Computed values

We ran r2SCAN+U on chromium uranate in Pbcn and found that its average Bader charge of Cr is 1.90 e, its average Bader charge of U is 2.91 e and its average Bader charge of O is -1.20 e.
When GdYAg2Se4 in Cmm2 is calculated with r2SCAN, the electron effective mass is 0.42 m_e.